{"compound": "monoclinic Cu2HgIn2SeS4", "space_group": "Cm", "method": "N12-SX", "remark": "doubtful: it includes the strain energy of another functional's geometry", "E_mix (ref. Cu2HgIn2S5 and Cu2HgIn2Se5, both Cm) [meV atom⁻¹]": 4.651}